Formula	Space group	Case	Theory	Remark	Result
Ta2NbRu	Fm-3m	neutral Nb vacancy, 32-atom cell, from the pure elements	r2SCAN+SOC	-	formation energy 1.76 eV
Zr2Ni2Sb	P4/mbm	-	DFT-PBEsol	-	density of states N(E) averaged over approximately E_F ± 0.2 eV 0.500 states/eV per atom; G_VRH 59.13 GPa; Young's modulus (Voigt–Reuss–Hill average) 156.7 GPa; elastic stiffness constant C11 236.8 GPa; elastic stiffness constant C12 98.97 GPa; elastic stiffness constant C13 122.2 GPa
Sr2Mg3GaSn4	P-4m2	neutral V_Sn center (site 3 of 3), 30-atom supercell, referenced to the pure elements	DFT (r2SCAN)	-	formation energy 1.53 eV
Pt3S2Te2Se2	-	isolated sheet	hybrid DFT (HSE06)	-	EA 4.25 eV
Mg2Ta2O7	P-1	(0 1 0) face, 15.4 Å thick film	hybrid DFT (HSE06)	-	EA 2.26 eV
Mg3Y3CuSi2	P-62m	(10-10) face, 18.5 Å thick film	DFT (r2SCAN)	-	mean nearest-neighbor separation 2.811 Å; geometric slab thickness excluding atomic radii 17.46 Å; minimum nearest-neighbour distance 2.683 Å
La4Ni3O8	Fmmm	Al_Ni center (site 1 of 2), site fraction 1/6	DFT (r2SCAN)	doubtful: the cells may be in different spin or electronic states, so their differences needn't come from the stated change	ΔE_sub -3.49 eV
YNbN2	P63/mmc	Zr_Nb center, site fraction 1/8	DFT-PBEsol	-	ΔE_sub -0.76 eV
Mg2HgZnS4	I-42m	-	MACE-MPA-0 (machine-learned potential)	-	formation energy per atom -0.94 eV atom⁻¹
FrLiPo	P4/nmm	(100) surface, 15.4 Å film	DFT (r2SCAN)	-	surface energy γ 0.24 J m-2
ordered GaP0.875As0.125	Fmm2	In_Ga center (site 4 of 4), site fraction 1/24	DFT (r2SCAN)	-	ΔE_sub 0.44 eV
In4GaAlAs6	Pm	neutral H_i center, 24 atoms/cell	hybrid DFT (HSE06)	-	calculated largest energy gap near the Fermi level 0.425 eV; calculated E_gap (HOMO-LUMO) 0.000 eV
SnSiGe2	P-4m2	neutral Sn-on-Si antisite, 32-atom cell, from the pure elements	SCAN+rVV10	doubtful: it includes the strain energy of another functional's geometry	formation energy -0.07 eV
ordered Ta1.5Nb0.5Mo	P4/mmm	neutral Nb_Ta center (8-fold site), 24 atoms/cell	DFT-PBEsol	-	density of states N(E) averaged over approximately E_F ± 0.4 eV 0.970 states/eV per atom
BaMg2FeH8	P-3m1	(10-10) face, 7.8 Å thick film	rMGGAC	-	EA 1.90 eV
SrNi2Si2N	I4/mmm	(100) surface, 3.8 Å film	hybrid DFT (HSE06)	-	electron work function 3.60 eV
Ca2Au3InGa4	P-4m2	Zn substituting for In, 1 in 4	DFT-PBEsol	-	ΔE_sub -0.02 eV
Ga5PAs3Sb	R3m	(11-20) surface, 8.1 Å film	hybrid DFT (HSE06)	-	calculated band-gap energy 1.55 eV
HRhS2	-	P_S center (4-fold site) in a sheet, site fraction 1/16	hybrid DFT (HSE06)	doubtful	calculated largest energy gap near the Fermi level 1.016 eV
SnWMoS6	-	neutral Sn_S center (next to 2 Mo and 1 W) in a sheet, 27 atoms/cell	DFT (r2SCAN)	-	distance between the outermost atomic planes 4.106 Å; average outward breathing displacement of the defect's nearest neighbours 0.017 Å; largest displacement of a host atom 0.287 Å
TiWN2	P3m1	O_N center (next to 1 Ti and 3 W), 6.25% O substitution	DFT (r2SCAN)	-	density of states N(E) averaged over approximately E_F ± 0.4 eV 0.475 states/eV per atom
GdAuCu4	F-43m	neutral C_i center, 24 atoms/cell	HSEsol	-	density of states N(E) averaged over approximately E_F ± 0.4 eV 0.307 states/eV per atom; DOS spin polarization near E_F -8.36 %; cell spin magnetic moment 28.97 μ_B; largest local magnetic moment (spin contribution) 7.091 μ_B
RuPt9Pd2	P4/mmm	Al substituting for Pt (site 1 of 4), 1 in 18	DFT-PBEsol	-	ΔE_sub -2.41 eV
Cr2Ta2C3	C2/m	(001) surface, 9.7 Å film	DFT (LDA)	doubtful: it includes the strain energy of another functional's geometry	surface energy γ 2.86 J m-2